- CaCu5-type YCo₅: r2SCAN magnetic moment 1.3 μB per atom; vs expt.: saturation moment per atom = 1.37 μB (CaCu5 type, 1.4 K)